Simulation summary

compound	symmetry	functional	result
Bi₂Sr₃Na₃P	P6̄2m, hexagonal	evGW0	calculated band gap 1.61 eV
InSbSe	Pm	r2SCAN+rVV10	volume 31.9 Å³/atom